Simulation summary

a regular Si-O bond near the interface of SiO2 on the polar faces of Al0.25Ga0.75N (1.6 Å into the amorphous SiO2 from interface 1, the metal face, (0001), of Al0.25Ga0.75N against SiO2, total charge 0, reaction: Si-O + H2O → Si-OH + H-O) was studied in HISS + transition-state theory with a kT/h prefactor (remark: one path at one site in one model; the molecule starts bonded to another atom; may include a change elsewhere in the stack; not checked against measurements), where its log10 of the zero-point-corrected forward rate per second (at 125 °C) equals -12.4 and its log10 of the zero-point-corrected forward rate per second (at 400 °C) equals -1.8.
oxygen vacancy near the a-HfO<sub>2</sub>/a-SiO<sub>2</sub> interface (0.6 Å into the amorphous HfO2 from interface 2, total charge +2, reaction: H in the O vacancy + H on a nearby anion → the vacancy + H2) was studied in HSE06 + transition-state theory with a kT/h prefactor (remark: one path at one site in one model; may include a change elsewhere in the stack; the reactants have a lower arrangement; not checked against measurements), where its log10 of the zero-point-corrected forward rate per second (at 125 °C) equals -2.8 and its log10 of the zero-point-corrected forward rate per second (at 400 °C) equals 3.9.